At the r2SCAN on HSE06 geometries level, the Ga$_\text{i}$ defect in ZnGaInO$_4$ (No. 10) (Ga and Zn ordered in rows, charge +2, spin 1/2, about Cs symmetry, nucleus: Ga with 4 O at 1.86 to 1.93 Å and 1 In at 2.47 Å, part of the defect, 2.47 Å from the atom with the most spin) (remark: this charge is never the stable one; the isotropic part lacks core polarization; in a test radical the isotropic part was over 25% off the all-electron value) shows an isotropic ⁶⁹Ga hyperfine coupling a of 975 MHz and an axial ⁶⁹Ga hyperfine coupling b (A∥ = a + 2b) of 37.3 MHz.
At the r2SCAN meta-GGA level, an O atom (bonded to 2 In and 2 Ga; 3.59 Å from the defect) at an O vacancy holding one H (charge +1; as H on metal; the missing O was bonded to 3 In and 1 Ga; nearest metals Ga at 1.8 Å, In at 2.3 Å, In at 2.4 Å, In at 2.8 Å and In at 3.7 Å) in a-In-Ga-O (cation ratio In:Ga = 3:1) (remark: such values missed their lab check; a learned potential made the glass) shows a quadrupole coupling C_Q of ¹⁷O of 2.10 MHz and a field-gradient asymmetry η of 0.60.
At the DD-PBE0 on HSE06 geometries level, the Fe$_\text{Si}$ defect in alpha-quartz SiO$_2$ (No. 154) (charge +1, spin 3/2, about C2 symmetry, nucleus: Fe with 4 O at 1.69 Å, part of the defect and with the most spin) (remark: transition-metal guests' couplings missed their lab check; the orbital term is left out, and may be large) shows an isotropic ⁵⁷Fe hyperfine coupling a of -11.2 MHz and an axial ⁵⁷Fe hyperfine coupling b (A∥ = a + 2b) of -2.68 MHz.
According to r2SCAN meta-GGA, the (Ni$_\text{i}$–B$_\text{Si}$) defect complex in diamond cubic Si (total spin moment of 1 μB in the 0 charge state and 0 μB in the -1 charge state) (remark: other motions may carry the capture; the carrier changes its orbital on the way; one vibration describes it poorly; from an extrapolated curve; such barriers missed their lab check, and real ones can be far lower) has a Marcus capture barrier (electron capture at charge 0) of 0.35 eV.
According to scalar-relativistic r2SCAN, the Al–Al pair (neutral atoms, isolated) (unrestricted formalism, lowest electronic state obtained) has an expectation value of S² (0.35 Å apart) of 0.36, an expectation value of S² (0.4 Å apart) of 0.60, an expectation value of S² (0.45 Å apart) of 0.62, an expectation value of S² (0.5 Å apart) of 0.00, an expectation value of S² (0.6 Å apart) of 0.00 and an expectation value of S² (0.7 Å apart) of 2.02.
According to HSE06 on r2SCAN geometries, a primary C recoil in C (No. 227) (primary knock-on atom with 4 bonds to C, given 56.3 eV of kinetic energy along [-1 -0.48 0.9], 16° from head-on with a bonded neighbor, aimed 0.4 Å wide of the C atom 1.5 Å ahead, one 184-atom simulation at 0 K) (remark: not checked against measurements; run without spin, though a magnetic state lies lower) has an energy stored in the relaxed damage of 17.38 eV.
According to r2SCAN + T-matrix and Boltzmann transport, a manganese atom occupying a carbon lattice site in zinc-blende SiC (charge +1, 2 unpaired electrons, Mn relaxed off the site, like an interstitial beside a vacancy, no free-carrier scattering, 1e20 defects/cm³) (remark: this method missed its lab check on dopants that give free carriers; the defect's scattering is probably a little low; leaves out scattering by the defect's spin or reorientation) has a mean phonon-defect scattering rate (2 THz) of 0.48 ns⁻¹, a mean phonon-defect scattering rate (3 THz) of 3.7 ns⁻¹, a mean phonon-defect scattering rate (4 THz) of 35 ns⁻¹, a mean phonon-defect scattering rate (6 THz) of 260 ns⁻¹, a mean phonon-defect scattering rate (8 THz) of 190 ns⁻¹ and a mean phonon-defect scattering rate (12 THz) of 140 ns⁻¹.
At the PBEsol on r2SCAN+rVV10 geometries level, a short-circuited thin-film capacitor of (001)-oriented P4mm BaTiO$_3$ contacted by the RuO$_2$ planes of two SrRuO$_3$(001) electrodes (17 cation planes thick, ending in BaO, cubic perovskite SrRuO3 strained to fit the film, abrupt single-domain model, with Sr in place of all the outermost cations at its top interface, at the top electrode) (remark: the same calculation in r2SCAN+rVV10 missed its lab check; sensitive to spin; a band edge may be pinned at the Fermi level; includes any change in the interface's bonding) shows a change in the electron barrier on polarization switching (pointing away from the electrode minus toward it) of 0.72 eV.